calcium pyroantimonate (Ca2Sb2O7) (C2/m, No. 12) | AM05 | theoretical E_g (direct): 2.733 eV
MgGa2Se2Te2 (C2, No. 5), +2% biaxial strain in the (100) plane | r2SCAN | theoretical E_g (direct): 1.861 eV
SbRhF6 (R-3, No. 148) | HISS | theoretical E_g (direct): 4.072 eV
Ag2SnGeBr6 (R3, No. 146), -1.5% uniaxial strain along [0001] | LDA | theoretical E_g (direct): 2.349 eV
Mg2CaI6 (C2/m, No. 12) | r²SCAN+rVV10 | theoretical E_g (direct): 4.027 eV
sodium potassium niobate (KNaNb2O6) (R3m, No. 160) | HSE06 | theoretical E_g (direct): 3.711 eV
zinc(II) sulfide (ZnS) (P6_3mc, No. 186), +3% biaxial strain in the (0001) plane | PBEsol | theoretical E_g (direct): 1.761 eV; vs observed: unstrained ZnS (zinc-blende, F-43m): band gap 3.67 eV (298 K, direct, optical absorption)
Ga6AlN7 (I-4m2, No. 119) | HSE06 | theoretical E_g (direct): 3.321 eV
Cs3SO4Cl (P-43m, No. 215) | DD-RSH-CAM | theoretical E_g (direct): 8.452 eV
CaGa2SiN4 (I-42m, No. 121) | HSE06 | theoretical E_g (direct): 3.470 eV
K2Zn2AsSb (P-6m2, No. 187) | mBJ | theoretical E_g (direct): 0.678 eV
SnHfSiGeO7 (P1, No. 1) | HSE03 | theoretical E_g (direct): 3.923 eV